Computed values

crystal & system & functional & remark & calculated reaction energy of the conversion reaction [eV] \\
\hline
bare amorphous Al2O3 surface & reaction Al* + WCl6(g) → [1 W in Al's place, with 3 Cl adsorbed]* + AlCl3(g) at a top Al atom (originally bonded to 3 O), 1.11 nm² cell & rev-vdW-DF2//r2SCAN+rVV10 & not checked against measurements; one patch of a glass that a learned potential made & -2.35 \\
bare (-111) surface of monoclinic HfO2 & reaction Hf* + 2 Al(C2H5)3(g) → [2 Al in Hf's place, with 2 C2H5 adsorbed]* + Hf(C2H5)4(g) at a top Hf atom (originally bonded to 6 O), 1.31 nm² cell & rev-vdW-DF2//r2SCAN+rVV10 & not checked against measurements; a state may be metastable & -0.38 \\